Simulation summary

Within r2SCAN, ZrNi2B2 (space group I4/mmm) is found to have a L* value of 79, a CIELAB a* of 2, a colour coordinate b* of 9 and a C* (CIELAB color) of 9.
Within r2SCAN, Ca2Ir2ZnAl3 (space group Cm) is found to have a L* value of 78, a CIELAB a* of 3, a colour coordinate b* of 7 and a C* (CIELAB color) of 8.
Within r2SCAN, Ti3Ni2Si4 (space group C2/m) is found to have a L* value of 75, a CIELAB a* of 1, a colour coordinate b* of 3 and a C* (CIELAB color) of 3.
EuIn4 (space group C2/m) was studied in r2SCAN, where its L* value equals 84, its CIELAB a* equals 0.00, its colour coordinate b* equals -1 and its C* (CIELAB color) equals 1.
Within r2SCAN, LaYAu2Ga2 (space group P-3m1) is found to have a L* value of 76, a CIELAB a* of -1, a colour coordinate b* of 9 and a C* (CIELAB color) of 9.
Ag2AuSbSe4 (space group I-4) was studied in r2SCAN+rVV10, where its L* value equals 62, its CIELAB a* equals -3, its colour coordinate b* equals -8 and its C* (CIELAB color) equals 9.
HfNb6Mo2 (space group C2/m) was studied in r2SCAN, where its L* value equals 80, its CIELAB a* equals 1, its colour coordinate b* equals 0.00 and its C* (CIELAB color) equals 1.
YScCTe (space group P-3m1) was studied in r2SCAN, where its L* value equals 67, its CIELAB a* equals 0.00, its colour coordinate b* equals 9 and its C* (CIELAB color) equals 9.
Ca2GaSi2 (space group C2/m) was studied in r2SCAN, where its L* value equals 70, its CIELAB a* equals -2, its colour coordinate b* equals -4 and its C* (CIELAB color) equals 4.
HfZrNbPd (space group P4mm) was studied in r2SCAN, where its L* value equals 83, its CIELAB a* equals -3, its colour coordinate b* equals 8 and its C* (CIELAB color) equals 9.
Within r2SCAN, Y4CoGa12 (space group Im-3m) is found to have a L* value of 82, a CIELAB a* of 1, a colour coordinate b* of -2 and a C* (CIELAB color) of 3.
Within r2SCAN, Ni2AuZn4 (space group I4/mmm) is found to have a L* value of 80, a CIELAB a* of 7, a colour coordinate b* of 2 and a C* (CIELAB color) of 7.
Within r2SCAN, Hf9InAl2 (space group P4/mmm) is found to have a L* value of 82, a CIELAB a* of -1, a colour coordinate b* of 5 and a C* (CIELAB color) of 5.
Within r2SCAN, Au2Bi (space group Fd-3m) is found to have a L* value of 78, a CIELAB a* of 0.00, a colour coordinate b* of -5 and a C* (CIELAB color) of 5.
Ca8Mg2Cu (space group C2/m) was studied in r2SCAN, where its L* value equals 85, its CIELAB a* equals 0.00, its colour coordinate b* equals 13 and its C* (CIELAB color) equals 13.
Within r2SCAN, NiAs-type CrSe (space group P63/mmc) is found to have a L* value of 51, a CIELAB a* of 15, a colour coordinate b* of 6 and a C* (CIELAB color) of 16.
Within r2SCAN, Pt2AlSi (space group P21/m) is found to have a L* value of 76, a CIELAB a* of 2, a colour coordinate b* of -2 and a C* (CIELAB color) of 3.
Within r2SCAN, La4CNCl2 (space group P2/m) is found to have a L* value of 52, a CIELAB a* of 16, a colour coordinate b* of 5 and a C* (CIELAB color) of 17.
Ca2BN (space group C2/m) was studied in r2SCAN+rVV10, where its L* value equals 71, its CIELAB a* equals -2, its colour coordinate b* equals 12 and its C* (CIELAB color) equals 13.
Sr2MgCu4Sn3 (space group P-4m2) was studied in r2SCAN, where its L* value equals 78, its CIELAB a* equals 1, its colour coordinate b* equals 6 and its C* (CIELAB color) equals 6.
ScNiAl4 (space group Pmma) was studied in r2SCAN, where its L* value equals 83, its CIELAB a* equals 0.00, its colour coordinate b* equals 2 and its C* (CIELAB color) equals 2.
MgHf4In5 (space group P4/mmm) was studied in r2SCAN, where its L* value equals 78, its CIELAB a* equals 0.00, its colour coordinate b* equals 1 and its C* (CIELAB color) equals 1.
Within r2SCAN, Ni6BAs2 (space group P-62m) is found to have a L* value of 80, a CIELAB a* of 2, a colour coordinate b* of 3 and a C* (CIELAB color) of 4.
Within r2SCAN, Ni2InGa5 (space group Immm) is found to have a L* value of 84, a CIELAB a* of 0.00, a colour coordinate b* of 6 and a C* (CIELAB color) of 6.